B(Si)–In(Si) in Si (charge -1, spin 1/2, about C3v symmetry, nucleus: Si with 4 Si at 2.35 to 2.36 Å, 6.25 Å from the atom with the most spin, mean of 3 alike) was studied in DD-PBE0 on HSE06 geometries (remark: the isotropic part lacks core polarization), where its isotropic ²⁹Si hyperfine coupling a equals -4.38 MHz and its axial ²⁹Si hyperfine coupling b (A∥ = a + 2b) equals -2.87 MHz.